Computed values

Crystal & Case & Functional & Remark & Estimated outward kinetic energy E$_{k}$ retained by HfCl$_{4}$ after ejection by a recoil of 2.581 eV [eV] \\
\hline
initially bare amorphous HfO2, then modified (O replaced by 2 Cl: 5.0 per nm²) & recoil ejection of HfCl4 from the surface, kick along the outward normal to the group HfCl4 as a whole with ligands that it shared with its neighbours, which has 1 Hf-O, 1 Hf-Cl and 1 Cl-Hf bonds to the surface and whose Hf lies 1.94 Å below the highest atom, 1.19 nm² cell at 0 K & r²SCAN molecular dynamics & not checked against measurements; may be off, as the trajectory didn't conserve energy well; a learned potential made the glass & 0.11 \\